DFT results

When the Al–F complex (Al_{La}–F_{O}) in hexagonal lanthanum(III) oxide in P-3m1 (charge 0, spin 1/2, on the O site with 6 La at a mean 2.73 Å, about C1 symmetry, nucleus: La with 7 O at 2.33 to 2.87 Å, 3.7 Å from the atom with the most spin) is calculated with PBEsol on HSE06 geometries (remark: the cell is far too small for this state; the isotropic part lacks core polarization), the A_iso(¹³⁹La) is 40.4 MHz and the axial component T of the ¹³⁹La A-tensor (A∥ = a_iso + 2T) is 5.79 MHz.
We ran HSE06 on the La–vacancy complex (La_{Hf}–V_{O}) in hafnium dioxide (HfO2) in Pca21 (charge 0, spin 1/2, on the O site with 3 Hf at a mean 2.10 Å, about C1 symmetry, nucleus: La with 7 O at 2.30 to 2.82 Å, part of the defect, 3.68 Å from the atom with the most spin) (remark: hardly checked against measurements for such a metal; the electron may be partly the host's own; the isotropic part lacks core polarization) and found that its A_iso(¹³⁹La) is 404 MHz and its axial component T of the ¹³⁹La A-tensor (A∥ = a_iso + 2T) is 45.4 MHz.